Pd2Pt2Cu (Immm, no. 71)
functional: r²SCAN
hydrostatic bulk modulus: 211 GPa

Hf7ZrO16 (P1, no. 1)
functional: r²SCAN
hydrostatic bulk modulus: 219 GPa

Ni6GaSe2 (I4mm, no. 107)
functional: r²SCAN
hydrostatic bulk modulus: 131 GPa

AgSnO(PO4) (C2/c)
functional: r²SCAN
hydrostatic bulk modulus: 107 GPa

GeNb3Te6 (Pnma, no. 62)
functional: r²SCAN+rVV10
hydrostatic bulk modulus: 32.0 GPa

HfCuBi (Pmma, no. 51)
functional: r²SCAN+rVV10
hydrostatic bulk modulus: 46.3 GPa

CaCo2Si2N (I4/mmm, no. 139)
functional: r²SCAN
hydrostatic bulk modulus: 150 GPa

Sc12Ni6Au (Im-3, no. 204)
functional: r²SCAN
hydrostatic bulk modulus: 84.0 GPa

CoPt5 (C2/m, no. 12)
functional: r²SCAN
hydrostatic bulk modulus: 243 GPa

Mg5TiAu6 (Immm)
functional: r²SCAN
hydrostatic bulk modulus: 96.7 GPa

SrMg2MoN4 (Pmn21, no. 31)
functional: r²SCAN
hydrostatic bulk modulus: 98.5 GPa

Li10B14O25Cl2 (F23, no. 196)
functional: r²SCAN
hydrostatic bulk modulus: 107 GPa